First-principles data

| Crystal | System | Method | Remark | Result |
|---|---|---|---|---|
| free-standing (110) slab of monoclinic (P21/c) ZrO2 with 8 cation layers | clean surface | r²SCAN+rVV10 | not checked against measurements; the k-mesh can miss a band edge | electron affinity (from the bulk band edge, mean of both faces) 1.94 eV |
| a free-standing (010) film of 6 cation layers cut from monoclinic (P21/c) HfO2 | 1×2 cell, bare | one-shot HSE06 on r²SCAN+rVV10 orbitals and geometries | not checked against measurements; the k-mesh can miss a band edge | electron affinity (from the bulk band edge, mean of both faces) 3.25 eV |
| 10-cation-layer unsupported (110) slab of anatase TiO2 (space group I41/amd) | clean surface | one-shot HSE06 on r²SCAN+rVV10 orbitals and geometries | not checked against measurements; one-shot gaps come out too wide in this compound; the k-mesh can miss a band edge | electron affinity (mean of both faces) 3.64 eV; calculated band gap (counting any surface states) 4.34 eV |
| free-standing (011) slab of polar orthorhombic (Pca21) Hf0.5Zr0.5O2 with 8 cation layers | [001] polar axis, Hf and Zr on alternating atomic planes, HCl adsorbed on both surfaces at 1 per 37 Å² each | one-shot HSE06 on r²SCAN+rVV10 orbitals and geometries | not checked against measurements; it may have no barrier to the lower form; sensitive to the arrangement of H; only metastable; the k-mesh can miss a band edge | electron affinity (from the bulk band edge, polarization's positive face) 1.62 eV; electron affinity (from the bulk band edge, polarization's negative face) 4.23 eV |